DFT results

HISS gives an O vacancy near the interface of HfO2/SiO2 on Si0.75Ge0.25(001) strained to Si (0.1 Å into the amorphous SiO2 from interface 1, the upper (001) face of Si0.75Ge0.25 against SiO2, at a site bonded to 2 Si) (remark: one site in one model; shallow levels aren't counted) a stable charge across the gap of Si0.75Ge0.25 of 0.00 e. rev-vdW-DF2 predicts that NH₂NH* → NH₂N* + H* on Rh(111) has a N-H distance in the transition state (breaking bond) of 1.51 Å, a magnitude of the transition state's imaginary frequency (rigid slab) of 1113 cm-1, a net Bader charge on the adsorbate in the transition state of -0.20 e and a zero-point correction to the forward barrier of -0.19 eV. r2SCAN meta-GGA predicts that the Hf-Pd-In compound Hf₂Pd₂In in No. 127 (remark: not checked against measurements; the phonons aren't converged; the lattice has imaginary phonons at 295 K in one or more functionals) has a product ρλ of resistivity and mean free path (constant mean free path, along a) of 33.0 ×10⁻¹⁶ Ω m², a product ρλ of resistivity and mean free path (constant mean free path, along c) of 8.17 ×10⁻¹⁶ Ω m² and a product ρλ of resistivity and mean free path (constant mean free path, averaged over directions) of 16.4 ×10⁻¹⁶ Ω m². PBEsol on r²SCAN geometries predicts that an interstitial metal atom, Ir, in a-SiN:H with hydrogen concentration of 20 at.% (in charge state -1, EF = (E_VBM + E_CBM)/2, averaged over the most favourable site per cell) (remark: not checked against measurements; the glass is a bond-switching model; this method may prefer other sites) has a solution energy (against bulk Ir) of 1.14 eV and a solution energy (against a free Ir atom) of -7.24 eV. r²SCAN ΔSCF on r²SCAN+rVV10 geometries gives a C atom (in a molecule with no bond to the surface; bonded to 3 H and N; one of 6 alike) of intact adsorbed HfCp(NMe2)3 on (101) surface of α-cristobalite SiO₂ with a single-silanol density of 4.9 nm⁻² (coverage = 0.61/nm2) (remark: its lab check passed, but had no case like this) a core-level C 1s binding energy (from the vacuum level of the adsorbate-free surface, calibrated to one measured line) of 291.36 eV. scalar-relativistic PBE0 predicts that an isolated neutral Ta–W atom pair (lowest state found, E(AB) − E(A) − E(B)) (remark: not checked against measurements) has an interaction energy (0.45 Å apart) of 7143.3 eV, an interaction energy (0.5 Å apart) of 5018.6 eV, an interaction energy (0.6 Å apart) of 2541.8 eV, an interaction energy (0.7 Å apart) of 1361.2 eV, an interaction energy (0.8 Å apart) of 764.4 eV and an interaction energy (0.9 Å apart) of 440.2 eV. transition-state theory on r²SCAN-D4//PBE0-D3(BJ) gives the gas-phase reaction Hf(OMe)4 + H2S → Hf(OMe)3(SH) + MeOH (remark: not checked against measurements; the saddle lies below the separated products; the barrier from the reactants' complex may be much higher) a log10 of the rate per molecule in s⁻¹ under 100 Pa of the co-reactant (200 °C) of 2.7, a log10 of the rate per molecule in s⁻¹ under 100 Pa of the co-reactant (300 °C) of 2.8 and a log10 of the rate per molecule in s⁻¹ under 100 Pa of the co-reactant (400 °C) of 2.9. r²SCAN+rVV10 with HSE06 band edges predicts that interstitial Cr in wurtzite CdS in P63mc (remark: a lower state may be missing; less sure for a partly filled d or f shell) has a transition level above valence band (+2/+1) of 1.18 eV and a transition level below conduction band (+2/+1) of 1.05 eV. HSE06 hybrid DFT predicts that Si on the Ga site in GaP (gallium(III) phosphide) (remark: not converged with the cell's size; this method missed its lab check on levels) has an emission width at 300 K (hole capture at charge 0) of 0.28 eV. LC-ωPBE-D3(BJ)/SMD//B3LYP-D4 with no outer waters gives the aqueous equilibrium [In(H2O)6]³⁺ + H2PO4⁻ ⇌ [In(H2PO4)(H2O)5]²⁺ + H2O (ligand, in any protonation state: phosphate) (remark: the same calculation in ωB97M-V/SMD missed its lab check; the method's mean absolute error on like measurements is 8.8 log units) a log10 of the binding constant at 25 °C of 9.5. PBEsol + Boltzmann transport with a constant relaxation time predicts that the Y-Ru-Sn compound YRu₄Sn₆ in No. 121 (crystal structure from r2SCAN) (remark: the same calculation in r2SCAN missed its lab check on Hall coefficients for a constant mean free path) has an ordinary weak-field Hall coefficient at 295 K (negative if electron-like) (field along a) of 6.18 ×10⁻¹⁰ m³/C, an ordinary weak-field Hall coefficient at 295 K (negative if electron-like) (field along c) of 13.6 ×10⁻¹⁰ m³/C and an ordinary weak-field Hall coefficient at 295 K (negative if electron-like) (averaged over directions) of 8.65 ×10⁻¹⁰ m³/C. r²SCAN-D4//ωB97X-D3(BJ) gives the gas-phase dissociative ionization e⁻ + SbMe2(NCO) → SbMe(NCO) + CH3⁺ + 2 e⁻ (remark: not checked against measurements) a thermochemical threshold energy at 0 K of 12.46 eV. RPBE//r²SCAN+rVV10 predicts that the reaction 1/2 Cl2(g) → Cl(surface) on aluminum (100) surface, bare before adsorption, with 18.9 × 10¹⁴ Cl atoms/cm² adsorbed (periodic surface cell, 1.27 nm² in area) (remark: r2SCAN+rVV10 missed its lab check; a rebuilt layer, which a real surface needn't reach) has a mean reaction energy (from zero up to this coverage) of -1.72 eV and a mean reaction energy (from 12.6 per nm² up to this coverage) of -1.32 eV. r²SCAN+rVV10 predicts that lone copper adatom on suspended monolayer 1H-MoSe₂ with one Mo and three of its coordinating Se atoms missing, cut from the upper surface (deposited from above, final relaxed position) has a Bader charge of Cu of 0.25 e, a Hirshfeld moment of Cu of 0.04 μB, a net spin moment of 1 μB, a shortest Cu-Se distance of 2.28 Å and a shortest Cu-Mo distance of 2.77 Å. transition-state theory on RPBE with r²SCAN+rVV10's prefactor gives a single Cu adatom at a B step (with a triangular microfacet), with Si in every second site of its edge, of Cu(111) (remark: the same calculation in r2SCAN+rVV10 missed its lab check on barriers; the added element's arrangement is assumed; the prefactor is assumed, and may be tenfold off) a rate per path of descending the step by exchange (25 °C) of 1.5e+08 s⁻¹, a rate per path of descending the step by exchange (100 °C) of 1.1e+09 s⁻¹, a rate per path of descending the step by exchange (250 °C) of 9.5e+09 s⁻¹ and a rate per path of descending the step by exchange (400 °C) of 3.2e+10 s⁻¹. r²SCAN + a Boltzmann size-effect model gives D022 TaNi₃ ((110)-oriented single crystal, current direction [1-11], completely diffuse boundary scattering at the surfaces) (remark: not checked against measurements; its bulk resistivity comes from a calculation that missed its lab check) a thin-film resistivity at 295 K (5 nm thick) of 26.4 μΩ cm, a thin-film resistivity at 295 K (10 nm thick) of 18.8 μΩ cm and a thin-film resistivity at 295 K (20 nm thick) of 14.6 μΩ cm.